{"compound": "Re2SbO6", "space_group": "#15", "method": "HSE06 + SOC", "undoped thermopower at 300 K with ∇T along the direction of best electrical conduction [μV/K]": 0, "undoped Seebeck coefficient along the second-best conducting direction at 900 K [μV/K]": -12}
{"compound": "NiFeTeO6", "space_group": "#102", "method": "r2SCAN+U shifted to the HSE06 gap", "index of refraction n for 589 nm light": 0.90}
{"compound": "Ag2HgSeBr2", "space_group": "#36", "method": "r2SCAN+rVV10", "principal EFG component Vzz at the Hg site [×10²¹ V/m²]": -57.1, "mercury electric field gradient (EFG) asymmetry parameter": 0.17, "absolute value of eQV_zz/h at the mercury nucleus [MHz]": 534, "Hg NQR frequency ν_NQR (highest line) [MHz]": 268}
{"compound": "barium magnesium carbonate", "space_group": "#167", "system": "La on the Ba site (La_Ba)", "method": "r2SCAN with HSE06 band edges", "remark": "further charges may be stable", "zero-phonon line energy E_ZPL for capture of a hole by the defect with charge -1 [eV]": 4.68, "Franck–Condon relaxation energy on hole trapping by the -1 charge state [eV]": 3.01, "average phonon energy ⟨ħω⟩ for hole trapping at a defect of charge -1 [meV]": 69, "ΔEb (classical, nonradiative hole capture, q = -1) [eV]": 0.23, "emission peak energy for radiative hole capture in charge state -1 [eV]": 1.67, "luminescence band width at 300 K for capture of a hole by the defect with charge -1 [eV]": 1.15}
{"compound": "CoPtGe2", "space_group": "#26", "method": "r²SCAN", "principal EFG component Vzz at the Pt site [×10²¹ V/m²]": 13.7, "platinum electric field gradient (EFG) asymmetry parameter": 0.36}
{"compound": "film of Bi2GeTe4(0001) on AlN(11-20)", "method": "r2SCAN+rVV10 with HSE06 band edges", "remark": "this method missed its lab check", "Ec(film) - Ec(substrate) [eV]": -4.21}
{"compound": "Mo2Pd9Zn", "space_group": "#123", "method": "r2SCAN + SOC", "MAE density [MJ/m³]": -0.10, "MCA energy [meV per magnetic atom]": -0.057}
{"compound": "CsZnAuS2", "space_group": "Cmme", "method": "r2SCAN+rVV10", "principal EFG component Vzz at the Au site [×10²¹ V/m²]": -49.9, "gold electric field gradient (EFG) asymmetry parameter": 0.59, "absolute value of eQV_zz/h at the gold nucleus [MHz]": 660, "Au NQR frequency ν_NQR (highest line) [MHz]": 348}
{"compound": "AgMnO4", "space_group": "P21/c", "system": "interstitial Mn", "method": "r2SCAN with HSE06 band edges", "transition level ε(+/0) measured down from the CBM [eV]": 0.47}
{"compound": "CaHfTi2O7", "space_group": "#2", "system": "vacancy on the O sublattice (V_O), site 2i at 0.07 0.22 0.79", "method": "DD-RSH-CAM", "remark": "further charges may be stable", "transition level ε(2+/+) measured down from the CBM [eV]": 1.07}
{"compound": "FeRh6Pt", "space_group": "P-6m2", "method": "r2SCAN + SOC", "orbital moment μL of Fe for spins parallel to the a axis [μB]": 0.062, "orbital moment μL of Pt for spins parallel to the a axis [μB]": 0.004, "orbital magnetic moment of iron with spins along [120] [μB]": 0.060, "orbital magnetic moment of platinum with spins along [120] [μB]": -0.002}
{"compound": "cubic gallium arsenide", "system": "Zr on the Ga site (Zr_Ga)", "method": "HSE06", "zero-phonon line energy E_ZPL for capture of a hole by the defect with charge 0 [eV]": 1.05, "Franck–Condon relaxation energy on hole trapping by the 0 charge state [eV]": 0.11, "emission peak energy for radiative hole capture in charge state 0 [eV]": 0.95, "luminescence band width at 300 K for capture of a hole by the defect with charge 0 [eV]": 0.18}